First-principles data

According to DFT-PBE, 3R-CaGe₂ has a volume of 24.5 Å^3/atom.

At the rev-vdW-DF2 level, VTa₂C₃ (No. 164) shows a N(E) within ~0.4 eV of EF of 0.396 states/eV per atom.

According to rev-vdW-DF2, β-WB (Cmcm) (-1.5% uniaxial strain along [001]) has a N(E) within ~0.2 eV of EF of 0.411 states/eV per atom and an average Fermi velocity of 6.646 10⁵ m/s.

At the DFT (LDA) level, YAlN₂ (No. 187) shows an average electron effective mass of 0.17 mₑ.

According to PET-OMAD-S (machine-learned potential), Cs₂AuPCl₆ (No. 123) has a single-crystal elastic constant C44 of 9.49 GPa, a VRH Poisson's ratio of 0.295, a vL (polycrystal) of 3.310 km s⁻¹, a transverse sound velocity vt of the polycrystalline aggregate of 1.784 km s⁻¹ and a θD from elastic constants of 198.8 K.

At the DFT-PBEsol level, NaHS (No. 11) (+5.4% [001]/[010] shear strain) shows a min. optical phonon freq. at Γ (imag. as negative) of 77.40 cm⁻¹.

At the DFT-r2SCAN level, Sr2TiPbO6 (P4/mmm) shows an average electron effective mass of 0.20 mₑ.

According to GFN1-xTB (tight binding), Ga2AlP2As (P3m1) has a single-crystal elastic constant C44 of 29.76 GPa, a VRH Poisson's ratio of 0.282, a Vickers hardness predicted by an empirical model of 4.939 GPa, a vL (polycrystal) of 5.360 km s⁻¹, a transverse sound velocity vt of the polycrystalline aggregate of 2.955 km s⁻¹ and a θD from elastic constants of 347.8 K.

According to PW91, Pb₂HfNbO₆ (No. 123) (at 9 gigapascals) has a computed bandgap of 0.00 eV.

According to DFT-PBEsol, LaYHf2O7 (Imma) (+1% biaxial strain in the (100) plane) has a maximum first-shell bond length around oxygen of 2.360 angstrom and an out-of-plane strain normal to (100) of -0.751 %.

At the DFT-r2SCAN level, RuNbO₄ (No. 65) (at 5 gigapascals) shows a net spin moment of 0.18 μB/atom.

According to r2SCAN+rVV10, RuBiO3 (R-3) has a net spin moment of 0.20 μB/atom.